Computed values

Task: estimate the DFT-r2SCAN result for Ni8BP2 (C2/m).
Answer: elastic constant (C46) 13.9 GPa

Task: estimate the DFT-r2SCAN result for HfTiNi4Al2 (P4/mmm).
Answer: plasma frequency 4.40 eV, rms Fermi velocity 3.77 ×10⁵ m/s, resistivity times mean free path 9.93 ×10⁻¹⁶ Ω m², lowest plasma frequency 4.36 eV, highest plasma frequency 4.42 eV and resistivity times mean free path along best axis 9.70 ×10⁻¹⁶ Ω m²

Q: What does DFT-HSE06 give for KFe2I8 (C2/m)?
A: The theoretical band gap is 1.27 eV.

Q: What does DFT-HSE06 give for Sr3LaFe2Ta2O12 (P1)?
A: The theoretical band gap is 1.03 eV.

Q: What does DFT-HSE06 give for TbTmH2Br4 (P-6m2) (remark: 4f levels left out)?
A: The theoretical least direct gap is 4.68 eV.

Task: estimate the DFT-r2SCAN result for SrRh2GeP (I4mm).
Answer: formation energy -0.96 eV per atom

Task: estimate the r2SCAN+rVV10 shifted to the HSE06 gap result for Cs2AgPuI6 (C2/m).
Answer: theoretical onset above band gap 0.19 eV, onset of direct absorption at 10 per μm 4.62 eV, direct absorption at 589 nm 0.00 per μm and efficiency of an ideal solar cell 0.5 μm thick by direct absorption 5.6 %

Q: What does DFT-r2SCAN give for SrCa2Pt2 (P4/mbm)?
A: The states at the Fermi level per eV per atom of its element (Sr 4d) is 0.24, the states at the Fermi level per eV per atom of its element (Ca 3d) is 0.11 and the states at the Fermi level per eV per atom of its element (Pt 5d) is 0.056.

Task: estimate the DFT-r2SCAN result for Ba2YRhO6 (Fm-3m).
Answer: unscreened plasma energy of free electrons 1.57 eV, lowest plasmon 0.82 eV, width of clear window above plasmon 0.44 eV, sunlight absorbed by an opaque piece 79 %, daylight through a 10 nm film 78 % and mean interband ε2 from 800 to 2500 nm 0.82

Q: What does r2SCAN+rVV10 give for C10H16O10Zn (P-1)?
A: The theoretical least direct gap is 3.40 eV.

Task: estimate the DFT-r2SCAN result for NbRuIrPt (Pmmm).
Answer: states at Fermi level with spin-orbit coupling 0.39 per eV per atom and cohesive energy with spin-orbit coupling 6.58 eV/atom

Task: estimate the r2SCAN+rVV10 result for C16H28Cl2N4NiO8 (P-1).
Answer: nearest neighbours (H–C) 1.08 Å, nearest neighbours (N–C) 1.28 Å, nearest neighbours (O–Cl) 1.45 Å and nearest neighbours (N–Ni) 1.87 Å

Task: estimate the r2SCAN+rVV10 result for BGGS (C2/c).
Answer: hole mass (along b) 0.79 m_e, hole mass (normal to the bc plane) 0.92 m_e and hole mass (along c) 4.4 m_e

Task: estimate the r2SCAN+U result for Ba2GdPuO6 (Fm-3m).
Answer: electrons per atom (filled shells, Pu 6d) 1.7, band centre from the valence band top (filled shells, Pu 6d) -3.21 eV, electrons per atom (filled shells, Pu 5f) 4.7, band centre from the valence band top (filled shells, Pu 5f) -1.53 eV, electrons per atom (filled shells, O 2p) 4.9 and band centre from the valence band top (filled shells, O 2p) -2.17 eV

Q: What does r2SCAN shifted to the HSE06 gap with spin–orbit coupling give for Cs4ZnBi2 (C2221)?
A: The refractive index at 589 nm (along a) is 3.02, the refractive index at 589 nm (along b) is 2.89 and the refractive index at 589 nm (along c) is 3.37.

Q: What does DFT-r2SCAN give for PdAg2Zn6 (P-62m)?
A: The formation energy is -0.11 eV per atom.

Q: What does DFT-r2SCAN give for Ba2Cu2In (Cmmm)?
A: The unscreened plasma energy of free electrons is 4.05 eV, the least unscreened plasma energy over polarisations is 3.25 eV, the lowest plasmon is 8.74 eV, the plasmonic quality −ε1/ε2 at 633 nm is 0.35, the sunlight absorbed by an opaque piece is 40 % and the daylight through a 10 nm film is 36 %.

Q: What does DFT-r2SCAN give for Ti6In2N (I4/mmm)?
A: The states at the Fermi level is 0.55 per eV per atom.

Q: What does r2SCAN+U+rVV10 give for RbFeRuCl6 (C2)?
A: The site moments (Fe) is 3.62 μB and the site moments (Ru) is 0.72 μB.

Task: estimate the DFT-r2SCAN result for Fe4Co8Ga3Si (R-3m).
Answer: electrons per atom (filled shells, Fe 3d) 6.6, band centre from the Fermi level (filled shells, Fe 3d) -3.31 eV, electrons per atom (filled shells, Co 3d) 7.9, band centre from the Fermi level (filled shells, Co 3d) -2.21 eV, electrons per atom (filled shells, Ga 4s) 1.3 and band centre from the Fermi level (filled shells, Ga 4s) -7.85 eV

Task: estimate the DFT-r2SCAN result for Ti13Ge3 (Pmm2).
Answer: volume 16.4 Å³ per atom

Task: estimate the DFT-r2SCAN result for Nb6MoNi (I4/mmm).
Answer: plasma frequency 4.60 eV, rms Fermi velocity 4.52 ×10⁵ m/s, resistivity times mean free path 11.6 ×10⁻¹⁶ Ω m², lowest plasma frequency 3.80 eV, highest plasma frequency 4.96 eV and resistivity times mean free path along best axis 10.2 ×10⁻¹⁶ Ω m²

Task: estimate the r2SCAN+rVV10 result for C18H10Cl2 (P-1).
Answer: electron mass (along a) 3.3 m_e

Q: What does DFT-r2SCAN give for TiCu4Al (Cmmm)?
A: The wavelength (dip in reflectance) is 440 nm and the reflectance (dip in reflectance) is 49 %.